{"compound": "a free-standing (001) film of 6 cation layers cut from polar orthorhombic (Pca21) HfO2", "system": "polar axis c, with 2 × (F⁻ added on the positive face and O replaced by F on the negative face) per 26 Å² cell, faces named by its polarization as cut", "method": "LDA on r2SCAN+rVV10 geometries", "remark": "not checked against measurements", "energy of the crystal that it was cut from relative to the bulk monoclinic (P21/c) phase [meV per cation]": 48.6}
{"compound": "isolated slab with 6 metal-atom layers built from bulk P42/nmc Hf0.5Zr0.5O2 in the (110) orientation", "system": "alternating Hf/Zr planes, NH replacing O at a coverage of 1 per 26 Å² per side, indexed to a 3.6 × 3.6 × 5.2 Å cell", "method": "LDA on r2SCAN+rVV10 geometries", "remark": "not checked against measurements", "energy of the crystal that it was cut from relative to the bulk monoclinic (P21/c) phase [meV per cation]": 84.7}
{"compound": "slab model of the orthorhombic Pca21 ZrO2 (101) surface (free-standing, 8 cation layers)", "system": "polar axis ∥ c, surface O-to-F exchange (2 F per O) at a coverage of 3 exchanged O per 37 Å² on each face", "method": "one-shot HSE06 on r2SCAN+rVV10 orbitals and geometries", "remark": "not checked against measurements", "energy of the crystal that it was cut from relative to the bulk monoclinic (P21/c) phase [meV per cation]": 62.4}